Task: estimate the DFT (PBEsol) result for tetragonal perovskite SrZrO3.
Answer: energy relative to the Cmcm phase 2.57 meV/atom

Task: estimate the PBE+D2 result for L21 Co2FeAl (remark: doubtful: it includes the strain energy of another functional's geometry).
Answer: energy relative to the Cmcm phase -25.27 meV/atom

Task: estimate the DFT (PBE) result for cubic perovskite CaTiO3 (initialized in Pm-3m symmetry).
Answer: energy relative to the Cmcm phase 53.07 meV/atom

Q: What does DFT (PBEsol) give for cubic LaAlO3 [Pm-3m]?
A: The energy relative to the Cmcm phase is -76.81 meV/atom.

Task: estimate the WC result for Ag2Se [I4/mmm] (remark: doubtful: it includes the strain energy of another functional's geometry).
Answer: energy relative to the Cmcm phase 17.07 meV/atom

Q: What does WC give for MgTi2O5 [Pmmn] (remark: doubtful: it includes the strain energy of another functional's geometry)?
A: The energy relative to the Cmcm phase is 153.8 meV/atom.

Task: estimate the DFT (LDA) result for alpha-MoO3 [Pnma].
Answer: energy relative to the Cmcm phase -9.40 meV/atom

Q: What does r2SCAN+rVV10 give for TlI [P6_3/mmc]?
A: The energy relative to the Cmcm phase is 124.7 meV/atom.

Q: What does DFT (PBEsol) give for SnS [F-43m]?
A: The energy relative to the Cmcm phase is 366.5 meV/atom.

Q: What does DFT (PBEsol) give for LiNbO3-type LiTaO3?
A: The energy relative to the Cmcm phase is -190.6 meV/atom.

Q: What does PW91 give for B3 AgCl (remark: doubtful: it includes the strain energy of another functional's geometry)?
A: The energy relative to the Cmcm phase is -53.76 meV/atom.

Q: What does DFT (LDA) give for GeS [P6_3mc]?
A: The energy relative to the Cmcm phase is 182.1 meV/atom.

Task: estimate the DFT (PBEsol) result for BC8 Si (remark: doubtful: it includes the strain energy of another functional's geometry).
Answer: energy relative to the Cmcm phase 29.05 meV/atom

Q: What does PET-MAD-S 1.6 (machine-learned potential) give for rock-salt PbSe (remark: doubtful: it includes the strain energy of another functional's geometry)?
A: The energy relative to the Cmcm phase is -40.26 meV/atom.

Q: What does DFT (r2SCAN) give for CuSe [F-43m] (remark: doubtful: it includes the strain energy of another functional's geometry)?
A: The energy relative to the Cmcm phase is -3.09 meV/atom.

Q: What does DFT (PBE) give for NaOH [P4/nmm]?
A: The energy relative to the Cmcm phase is 4.97 meV/atom.

Task: estimate the DFT (r2SCAN) result for HgS [I4/mmm] (remark: doubtful: it includes the strain energy of another functional's geometry).
Answer: energy relative to the Cmcm phase -87.97 meV/atom

Task: estimate the MACE-MPA-0 (machine-learned potential) result for AuO2 [P42/mnm] (remark: doubtful: it includes the strain energy of another functional's geometry).
Answer: energy relative to the Cmcm phase -159.2 meV/atom